At the rev-vdW-DF2 level, SnS2 (P21/c) shows a volume of 27 Å³/atom.